Calculated properties

[HSE06 hybrid DFT] HfMo8 [I4/mmm]: ΔH_f = -0.03 eV atom⁻¹
[DFT (PBEsol)] Sn2InTe4 [P2/m]: average volume per atom = 31.8 Å³/atom
[DFT (PBEsol)] CaLa2Zn6 [P6/mmm]: length of lattice vector a = 7.839 Å, lattice parameter c = 3.621 Å, ρ_calc = 6.120 g/cc, mean NN distance = 2.777 Å
[SevenNet-l3i5 (machine-learned potential)] Mo2CoAl3 [R-3m]: frequency of the lowest Γ-point optical mode (negative values denote imaginary frequencies) = 85.07 cm-1
[DFT (PBEsol)] PtCo4Al5 [P4/m]: net magnetization = 0.13 μB per atom
[r2SCAN meta-GGA] AgCd2InS4 [Cm]: median optical transition energy = 5.689 eV
[PBEsol+SOC] Ti2TaNbRu2Al10 [I4/mmm]: density of states N(E) averaged over approximately E_F ± 0.4 eV = 0.649 states/eV per atom
[TM] Zr4Ni4Si3Ge [Pm]: density of states N(E) averaged over approximately E_F ± 0.4 eV = 0.479 states/eV per atom